1. nickel zinc gallium arsenide (Ni5Zn3GaAs) [P4mm, no. 99]: r2SCAN+rVV10 volume per atom 12 A^3/atom
2. KBa14Bi6In6IO42 [R-3, no. 148]: r2SCANh volume per atom 15 A^3/atom